{"formula": "Mo(CO)6 adsorbate on Mo(111)", "xc": "rev-vdW-DF2", "remark": "this method missed its lab check", "adsorption energy E_ads (negative = bound) [eV]": -4.41, "reaction energy to form it from solid molybdenum and gaseous CH4, H2O and H2 [eV]": 7.02}
{"formula": "C2H2 on the (0001) face of low-quartz SiO2 bearing 9.7 geminal silanol groups per nm²", "case": "non-dissociative adsorption, θ = 0.70 nm⁻²", "xc": "HSE06-D3//r2SCAN+rVV10", "remark": "the same calculation in r2SCAN+rVV10 missed its lab check", "adsorption energy (negative if bound) [eV]": -0.24}
{"formula": "benzaldehyde adsorbed on β-Si3N4(0001) with 6.0 F and 6.0 NH per nm²", "case": "non-dissociative adsorption, θ = 0.67 nm⁻²", "xc": "r2SCAN+rVV10", "remark": "not checked against measurements", "adsorption energy (negative if bound) [eV]": -0.62}
{"formula": "Ru(EtCp)(dmpd) adsorbed on Ru(0001) precovered with 0.6 (EtCp) per nm²", "case": "1.59 nm² cell, dmpd: 2,4-dimethylpentadienyl", "xc": "r2SCAN+rVV10//rev-vdW-DF2", "remark": "the same calculation in rev-vdW-DF2 missed its lab check on clean surfaces", "adsorption energy E_ads (negative = bound) [eV]": -1.57, "adsorption energy relative to that on the clean surface (positive = destabilized) [eV]": 0.36}
{"formula": "atomic F on F-precovered Rh(111) (13.9 F/nm²)", "case": "surface cell area 1.01 nm²", "xc": "RPBE//rev-vdW-DF2", "remark": "the same calculation in rev-vdW-DF2 missed its lab check on clean surfaces", "adsorption energy E_ads (negative = bound) [eV]": -0.92, "adsorption energy relative to that on the clean surface (positive = destabilized) [eV]": 2.31}
{"formula": "SiH3CH3 adsorbed on Ni-terminated δ-Ni2Si(100) (axes b < a < c)", "xc": "RPBE//rev-vdW-DF2", "remark": "the same calculation in rev-vdW-DF2 missed its lab check", "adsorption energy E_ads (negative = bound) [eV]": -1.05, "formation energy (gas-phase references: CH4, SiH4, H2) [eV]": -0.73}
{"formula": "OH adsorbed on hydroxylated bixbyite Y2O3(111), with 3.1 bridging OH per nm²", "case": "coverage 0.52 per nm², intact", "xc": "HSE06-D3//r2SCAN+rVV10", "remark": "not checked against measurements; the program warned about an electronic state; the gap nearly closes, so it's sensitive to the cell and method", "adsorption energy (negative if bound) [eV]": -1.15}
{"formula": "EtSH adsorbed on bare amorphous InGaZnO4", "case": "non-dissociative adsorption, θ = 0.86 nm⁻²", "xc": "r2SCAN+rVV10", "remark": "not checked against measurements; one small patch, and a learned potential made the glass; at best metastable, as a reacted form is lower in r2SCAN+rVV10", "adsorption energy (negative if bound) [eV]": -1.18}
{"formula": "adsorbed Si3H8 on the silicon-terminated (111) surface of C54-phase TiSi2 already bearing 10.3 chlorine adatoms per square nanometer", "case": "surface cell area 1.36 nm²", "xc": "optB88-vdW//rev-vdW-DF2", "remark": "the same calculation in rev-vdW-DF2 missed its lab check on clean surfaces; the surface itself rearranges; the layer rearranges into a lower form than its reference; an adsorbed state may be short-lived; it may split as it lands; the layer has a lower arrangement that the search missed; may include a further rebuilding of the surface", "adsorption energy E_ads (negative = bound) [eV]": -0.50}
{"formula": "H2 on Ir(111) with 2.5 preadsorbed MeCp ligands per nm²", "case": "surface cell area 1.61 nm²", "xc": "RPBE//rev-vdW-DF2", "remark": "the same calculation in rev-vdW-DF2 missed its lab check on clean surfaces", "adsorption energy E_ads (negative = bound) [eV]": 0.03}
{"formula": "CHF3 on 1 ML H-capped Si(110) (one H atop each top Si)", "case": "non-dissociative adsorption, θ = 0.80 nm⁻²", "xc": "ωB97M-V//r2SCAN+rVV10", "remark": "not checked against measurements", "adsorption energy (negative if bound) [eV]": -0.17}
{"formula": "H2Se adsorbate on a hydroxylated monoclinic HfO2(-111) surface with terminal and bridging OH coverages of 2.3 and 2.3 per nm², respectively", "case": "non-dissociative adsorption, θ = 0.76 nm⁻²", "xc": "ωB97M-V//r2SCAN+rVV10", "remark": "not checked against measurements; at best metastable, as a reacted form is lower in r2SCAN+rVV10", "adsorption energy (negative if bound) [eV]": -0.75}
{"formula": "adsorbed SiHCl3 on the silicon-terminated (210) surface of HfSi (indexed with b < c < a)", "xc": "r2SCAN+rVV10//rev-vdW-DF2", "remark": "the same calculation in rev-vdW-DF2 missed its lab check; some starts fell apart, so it may be short-lived", "adsorption energy E_ads (negative = bound) [eV]": -1.72, "formation energy (gas-phase references: HCl, SiH4, H2) [eV]": -4.25}
{"formula": "GaMe3 adsorbed on bare α-MoO3(010)", "case": "non-dissociative adsorption, θ = 0.77 nm⁻²", "xc": "rev-vdW-DF2//r2SCAN+rVV10", "remark": "not checked against measurements; the gap nearly closes, so it's sensitive to the cell and method; at best metastable, as a reacted form is lower in r2SCAN+rVV10", "adsorption energy (negative if bound) [eV]": -0.43}
{"formula": "RuCpEt(CO)2 adsorbed on bare TiN(100)", "case": "non-dissociative adsorption, θ = 0.86 nm⁻²", "xc": "r2SCAN+rVV10", "remark": "this method missed its lab check", "adsorption energy (negative if bound) [eV]": -1.76}
{"formula": "adsorbed H2 on Hf/N-terminated HfN(100)", "xc": "rev-vdW-DF2", "remark": "this method missed its lab check; the program warned about an electronic state", "adsorption energy E_ads (negative = bound) [eV]": -0.15}
{"formula": "H2Se adsorbed on the clean α-Al2O3(0001) surface", "case": "non-dissociative adsorption, θ = 0.73 nm⁻²", "xc": "r2SCAN+rVV10", "remark": "not checked against measurements; at best metastable, as a reacted form is lower in r2SCAN+rVV10", "adsorption energy (negative if bound) [eV]": -0.96}
{"formula": "dimethylaluminum chloride on clean AlN(10-10)", "case": "non-dissociative adsorption, θ = 1.08 nm⁻²", "xc": "RPA@PBEsol//r2SCAN+rVV10", "remark": "not checked against measurements; counts from the monomer, though the vapour can be largely dimers; at best metastable, as a reacted form is lower in r2SCAN+rVV10", "adsorption energy (negative if bound) [eV]": -3.06}
{"formula": "AlMe3 adsorbed on hydroxylated tetragonal SrTiO3(001), SrO-ended, with 3.3 OH that bridge two Sr and 3.3 lattice OH per nm²", "case": "non-dissociative adsorption, θ = 0.83 nm⁻²", "xc": "RPBE-D3//r2SCAN+rVV10", "remark": "not checked against measurements; the real surface's reconstruction is left out; counts from the monomer, though the vapour can be largely dimers; the surface is metastable, as it has a lower form; a bond of the surface opens", "adsorption energy (negative if bound) [eV]": -2.17}
{"formula": "bromine atom bound to the bare tungsten(110) surface", "case": "adsorbate surface density 0.88 × 10¹⁸ m⁻²", "xc": "r2SCAN+rVV10", "remark": "this method missed its lab check", "adsorption energy (negative if bound) [eV]": -4.10, "adsorption energy with respect to 1/2 Br2(g) [eV]": -2.94}
{"formula": "C2H4 adsorbed on the clean anatase TiO2(101) surface", "case": "non-dissociative adsorption, θ = 0.86 nm⁻²", "xc": "rev-vdW-DF2//r2SCAN+rVV10", "adsorption energy (negative if bound) [eV]": -0.46}
{"formula": "hexafluorobutadiene adsorbed on hydroxylated rutile SnO2(110), with 4.7 terminal OH and 4.7 bridging OH per nm²", "case": "non-dissociative adsorption, θ = 0.78 nm⁻²", "xc": "rev-vdW-DF2//r2SCAN+rVV10", "remark": "not checked against measurements; electrons probably enter the slab's conduction band, so it's sensitive to the cell and method; a lower structure may have been missed; depends on the slab's thickness; a bond of the surface opens", "adsorption energy (negative if bound) [eV]": -1.11}
{"formula": "AlMe3 adsorbed on InP(100)-(2×2), ending in P dimers with one H each", "case": "coverage 0.72 per nm², intact", "xc": "rev-vdW-DF2//r2SCAN+rVV10", "remark": "not checked against measurements; counts from the monomer, though the vapour can be largely dimers; at best metastable, as a reacted form is lower in r2SCAN+rVV10", "adsorption energy (negative if bound) [eV]": -0.97}
{"formula": "Cl adatom on the Al-terminated (110) surface of Al3Ti", "xc": "optB88-vdW//rev-vdW-DF2", "remark": "the same calculation in rev-vdW-DF2 missed its lab check", "adsorption energy E_ads (negative = bound) [eV]": -3.70, "formation energy ΔE_f with respect to gaseous HCl and H2 [eV]": -1.50}